When CsCaSbCl6 (space group P312) is calculated with PBEsol, the cell volume per atom is 35.5 Å3/atom.